First-principles data

We ran r2SCAN+rVV10 on RbAu (100) on top of GaAs (100), fit 2 and found that its shortest distance across is 2.56 Å and its interface dipole is -1.11 eV.